First-principles data

At the PBEsol + Landauer transport level, Ti in bcc Mo (at the Σ7 (321)[$\bar{1}$11] STGB) (on Mo sites, solute coverage 5.38 atoms/nm²) (remark: the same calculation in r2SCAN missed its lab check on pure metals' clean boundaries; the solute hardly binds there; the solute's site lies off the boundary plane; the solute changed the boundary's structure; may not be converged) shows a solute-induced increase in specific grain boundary resistance of 0.137 fΩ m², a resistance-area product of 0.875 fΩ m², an average probability of electron reflection of 51.9 % and a Landauer conductance per unit area of 0.5929 ×10¹⁵ S/m².